Relaxed structures from a DFT study of CH2C(O)CHCC adsorbed on Al/Ru-terminated RuAl(110)

They can include metastable forms and reference structures, such as a clean host or a free molecule. Learned potentials proposed many of the starting structures, and made any amorphous part.

A slab (Al32C5H3ORu32), relaxed in rev-vdW-DF2 with the first 32 atoms held:
73
Lattice="10.3674 0 0 -3.4558 9.7744 0 0 0 22.5" pbc="T T F"
Ru 0.864 1.222 6
Al 3.456 1.222 6
Ru 6.048 1.222 6
Al 8.639 1.222 6
Al 0 3.665 6
Ru 2.592 3.665 6
Al 5.184 3.665 6
Ru 7.776 3.665 6
Ru -0.864 6.109 6
Al 1.728 6.109 6
Ru 4.32 6.109 6
Al 6.912 6.109 6
Al -1.728 8.553 6
Ru 0.864 8.553 6
Al 3.456 8.553 6
Ru 6.048 8.553 6
Al 0 0 8.116
Ru 2.592 0 8.116
Al 5.184 0 8.116
Ru 7.776 0 8.116
Ru -0.864 2.444 8.116
Al 1.728 2.444 8.116
Ru 4.32 2.444 8.116
Al 6.912 2.444 8.116
Al -1.728 4.887 8.116
Ru 0.864 4.887 8.116
Al 3.456 4.887 8.116
Ru 6.048 4.887 8.116
Ru -2.592 7.331 8.116
Al 0 7.331 8.116
Ru 2.592 7.331 8.116
Al 5.184 7.331 8.116
Ru 0.862 1.216 10.219
Al 3.454 1.213 10.207
Ru 6.066 1.214 10.232
Al 0.004 3.642 10.191
Ru 2.584 3.669 10.201
Al 5.171 3.655 10.205
Ru -0.84 6.122 10.191
Al 1.753 6.127 10.204
Ru 4.343 6.095 10.213
Al 6.921 6.119 10.239
Al -1.733 8.549 10.168
Ru 0.855 8.549 10.194
Al 3.456 8.547 10.207
Ru 6.043 8.559 10.222
Al 8.656 1.239 10.277
Ru 7.773 3.657 10.279
Al -1.534 4.875 12.203
Al 5.101 0 12.316
Ru 4.212 2.455 12.282
Ru 0.973 4.85 12.262
Al 3.503 4.93 12.349
Al 0.044 7.277 12.339
Ru 2.596 7.349 12.302
Al 5.158 7.383 12.295
Ru -0.905 9.671 12.277
Ru 4.283 9.768 12.34
Al 6.894 9.764 12.317
Al 1.73 2.362 12.351
Al 6.713 2.475 12.367
Ru 6.053 4.895 12.405
Ru -2.578 7.332 12.428
Ru -0.758 2.423 12.524
C 7.467 5.843 13.623
O 7.314 1.584 13.926
C 7.479 4.525 13.933
C 8.47 2.208 14.324
C 8.53 3.646 14.366
C 9.658 1.467 14.588
H 9.55 0.391 14.759
H -1.037 4.082 14.976
H 0.071 1.944 15.185

A slab (Al32C5H3ORu32), relaxed in rev-vdW-DF2 with the first 32 atoms held:
73
Lattice="10.3674 0 0 -3.4558 9.7744 0 0 0 22.5" pbc="T T F"
Ru 0.864 1.222 6
Al 3.456 1.222 6
Ru 6.048 1.222 6
Al 8.639 1.222 6
Al 0 3.665 6
Ru 2.592 3.665 6
Al 5.184 3.665 6
Ru 7.776 3.665 6
Ru -0.864 6.109 6
Al 1.728 6.109 6
Ru 4.32 6.109 6
Al 6.912 6.109 6
Al -1.728 8.553 6
Ru 0.864 8.553 6
Al 3.456 8.553 6
Ru 6.048 8.553 6
Al 0 0 8.116
Ru 2.592 0 8.116
Al 5.184 0 8.116
Ru 7.776 0 8.116
Ru -0.864 2.444 8.116
Al 1.728 2.444 8.116
Ru 4.32 2.444 8.116
Al 6.912 2.444 8.116
Al -1.728 4.887 8.116
Ru 0.864 4.887 8.116
Al 3.456 4.887 8.116
Ru 6.048 4.887 8.116
Ru -2.592 7.331 8.116
Al 0 7.331 8.116
Ru 2.592 7.331 8.116
Al 5.184 7.331 8.116
Ru 0.886 1.222 10.245
Al 8.646 1.222 10.198
Ru 6.056 1.254 10.185
Al -0.009 3.658 10.2
Al 5.173 3.667 10.208
Ru 7.768 3.678 10.197
Ru -0.872 6.096 10.184
Al 1.739 6.114 10.209
Ru 4.319 6.115 10.229
Al 6.908 6.115 10.214
Ru 0.843 8.544 10.23
Al 3.448 8.534 10.227
Al -1.73 8.556 10.213
Ru 6.036 8.55 10.194
Al 3.461 1.229 10.285
Ru 2.591 3.651 10.258
Al 5.312 0.066 12.141
Ru 7.844 0.008 12.297
Al 10.356 0.006 12.297
Al 1.589 2.482 12.346
Al 6.907 2.459 12.317
Ru 9.421 2.478 12.285
Ru 0.807 4.904 12.274
Al 3.422 4.885 12.316
Ru 6.033 4.901 12.291
Al 8.596 4.921 12.34
Al -0.065 7.29 12.305
Al 5.171 7.332 12.344
Ru 7.747 7.343 12.291
Ru -0.855 9.713 12.445
Ru 4.408 2.468 12.548
Ru 2.522 7.342 12.466
C 1.495 8.401 13.66
O 2.127 1.594 13.933
C 0.657 9.463 13.88
C 4.401 1.001 14.434
C 3.374 1.998 14.351
C 3.68 3.381 14.52
H 2.83 4.06 14.649
H 5.262 1.162 15.091
H 4.559 3.645 15.112
